DFT results

GGA-PBEsol predicts that CdZnS2 (space group P63mc) (-1% biaxial strain in the (10-10) plane) has a mean electron mass of 0.14 electron masses.
optB88-vdW predicts that ordered Sc0.5Ga0.5N (space group R-3m) has a volume of 10.7 Å³ per atom.
GGA-PBEsol gives In5Co2Zr4 (space group P2/m) (+3% (001) biaxial strain) a volume of 20.4 Å³ per atom.
GGA-PBEsol gives ordered Ge0.25Si0.75 (space group P3m1) (+2.4% (0001) biaxial strain) a lowest optical phonon at the zone centre (negative if imaginary) of 78.97 cm⁻¹.
r²SCAN gives Ga4As3Bi (space group Pmm2) (-1.5% biaxial strain in the (001) plane) a density of states within about 0.2 eV of the Fermi level of 0.008 states/eV per atom, an energy relative to the unstrained cell of 4.018 meV/atom and a mean in-plane stress, positive in tension of -1.691 GPa.
Tersoff (force field) predicts that GeSi5 (space group I-4m2) (-1% (110) biaxial strain) has an energy relative to the unstrained cell of 1.854 meV/atom and a mean in-plane stress, positive in tension of -1.464 GPa.
PBE+D3(BJ) predicts that Bi2SbTe3 (space group P3m1) (uniaxial strain ∥ [1-100]: +1.2%) has a mean transverse strain of -0.405 %.
r²SCAN+D3(BJ) predicts that InSbSe3 (space group R3m) (-1.5% biaxial strain in the (0001) plane) has a hole mass (harmonic mean over directions) of 0.499 m_e, an energy relative to the unstrained cell of 4.000 meV/atom and a mean in-plane stress, positive in tension of -1.653 GPa.
PET-OMat-S+D3(BJ) (machine-learned potential) predicts that Ga4TeSe3 (space group P3m1) has an energy of formation of -0.47 eV per atom.
r²SCAN predicts that Cu2Ag2PCl (space group P4mm) (remark: doubtful: it relaxed to a cell whose proportions differ from the given one's by over 8%) has an energy of formation of -0.05 eV per atom.
revTPSS gives NiPt2Fe2 (space group I4mm) a density of states within about 0.2 eV of the Fermi level of 0.840 states/eV per atom, a spin polarisation near the Fermi level of -40.30 % and a largest spin moment on one atom of 2.822 μB.
GGA-PBEsol gives ordered AlP0.5As0.5 (space group Cm) a lattice constant a of 13.08 Å, a lattice constant b of 3.947 Å, a lattice constant c of 6.830 Å, a density of 3.058 g/cm³, a mean distance to the nearest neighbour of 2.394 Å and a β of the conventional cell of 100.1 °.
GGA-PBEsol gives Ti3C2 (space group P63/mmc) (at 8 GPa) a lattice constant a of 3.000 Å, a lattice constant c of 14.69 Å, a density of 4.860 g/cm³ and a mean distance to the nearest neighbour of 2.058 Å.
GGA-PBE gives ordered Hf0.5Ti0.5O2 (space group I-4m2) a calculated smallest direct gap of 2.543 eV.
PBE+D3(BJ) predicts that Cd2AsCl (space group P3m1) (remark: without LO-TO splitting) has a top optical phonon of 206 cm⁻¹.
SevenNet-0 (machine-learned potential) predicts that Ti4C3N (space group Pm-3m) (remark: without LO-TO splitting) has a top optical phonon of 622 cm⁻¹.
GGA-PBE gives CdNi2Ru (space group Fm-3m) a volume of 13.9 Å³ per atom.
r²SCAN+D3(BJ)-ATM predicts that ordered InP0.25As0.75 (space group Cmm2) (+3.6% (100) biaxial strain) has a volume of 28.8 Å³ per atom.
GGA-PBE gives CaZrC4 (space group P-1) a density of states at the Fermi level of 0.251 states/eV per atom.
GGA-PBE predicts that Lu4Ni7Ge6 (space group Im-3m) has a net moment of 0.00 μB per atom.
HSE06@PBE gives Y2TaNbO8 (space group P2) (+3% uniaxial strain along [010]) a calculated smallest direct gap of 5.907 eV.
optB86b-vdW gives PdPb2 (space group I4/mcm) a density of states within about 0.2 eV of the Fermi level of 0.490 states/eV per atom.
GGA-PBEsol gives FeCrB4 (space group P-6m2) (uniaxial strain ∥ [1-100]: -2%) a lattice constant a of 2.740 Å, a lattice constant c of 6.936 Å, a density of 5.480 g/cm³, a mean distance to the nearest neighbour of 1.863 Å, a shortest distance from Cr to its first shell of neighbours of 2.124 Å and a longest distance from Cr to its first shell of neighbours of 2.127 Å.
PET-OMat-S (machine-learned potential) predicts that Cu5AgSb2 (space group Amm2) (+2% biaxial strain parallel to (001), zero out-of-plane strain) has an energy relative to the unstrained cell of 7.663 meV/atom and a mean in-plane stress, positive in tension of 3.704 GPa.